Simulation summary

| crystal | symmetry | system | theory | result |
|---|---|---|---|---|
| titanium disilicide (TiSi₂) | Fddd | Snᵢ migration, axes labelled in order of increasing length, a to c | r²SCAN | Q_Bader(Sn), lowest-energy state -0.29 e; magnetic moment of Sn in the lowest-energy state 0.0 μB; relaxation volume in the lowest-energy state 28.1 Å³; d_min(Sn-Ti) in the lowest-energy configuration 2.65 angstrom; d_min(Sn-Si) in the lowest-energy configuration 2.65 angstrom |
| one Sn atom on free-standing monolayer 1H-WS2 with two S vacancies, one in each face and as close as they can be | - | where it lands | r2SCAN+rVV10 | QTAIM charge of Sn 0.53 e; Hirshfeld magnetic moment of Sn 0.00 μB; N↑ − N↓ 0 μB; d_min(Sn–W) 2.96 angstrom |